Simulation summary

CdZnCl4, sheet, +1.2% biaxial strain in its plane by DFT (LDA) → calculated minimum direct band gap 3.989 eV